First-principles data

Within HSE, FePt4Pd4 (I4/mmm) is found to have a calculated energy gap of 0.00 eV.
Within DFT-LDA, a (110)-oriented film of TiTe4 (approximately 14 Å thick, with Se on the outermost Te sites) is found to have a mean density of states in a window of roughly ±0.2 eV centred on E_F of 0.332 states/eV per atom.
The point defect V_In× in Ba5Pt2In (Fmmm) (32-site supercell) was studied in r²SCAN, where its mean density of states in a window of roughly ±0.4 eV centred on E_F equals 0.790 states/eV per atom.
Within DFT-LDA, the cotunnite PbCl2 (0 0 1) surface (5.0 Å slab) is found to have a calculated energy gap of 2.34 eV. As measured, bulk PbCl2 (orthorhombic, Pnma) has a band gap of 4.86 eV (5 K, from n=1 and n=2 excitons, assumed hydrogenic, exciton series).
Within HSE, the AuPd2InSn2 (10-10) surface (P-3m1) (15.9 Å slab) (remark: doubtful: the cells may differ in a second way, such as a distortion that only some of them made, so their differences needn't come from the stated change) is found to have a WF of 4.63 eV.
The point defect Br_Te in GaSiTe4 (I-4) (1 in every 20 substituted) was studied in GGA-PBEsol, where its ΔE_sub equals -0.87 eV.
Within HSEsol, the V5Al3 (1 0 0) surface (I-4m2) (9.2 Å slab) is found to have a calculated energy gap of 0.00 eV.
Within GGA-PBEsol, Br substituting for I (4-fold site) in RbMnI3 (P-1) (1 in 18) is found to have a total magnetic moment per cell of 0.000 Bohr magnetons and a largest atomic spin magnetic moment of 4.195 Bohr magnetons.
A two-dimensional (2D) nanosheet of ScBr3 (R-3) (1 monolayer) was studied in HSE06+D3, where its conduction band minimum below the vacuum level equals 3.64 eV.
the WPd4 (0 0 1) surface (I4/m) (3.8 Å slab) was studied in r2SCAN+SOC, where its mean density of states in a window of roughly ±0.2 eV centred on E_F equals 1.029 states/eV per atom.
Within r²SCAN, the Ag5Cu4 (10-11) surface (P-3m1) (9.5 Å slab) is found to have a WF of 4.26 eV.
The point defect N_S in Ba2Se3S (P1) (16.7% N substitution) was studied in HSE, where its a-axis length equals 4.933 Å, its lattice constant b equals 5.383 Å, its cell length c equals 8.552 Å, its average distance from the dopant atom to the nearest neighboring atom equals 1.826 Å and its relative change in volume per atom equals -0.639 %.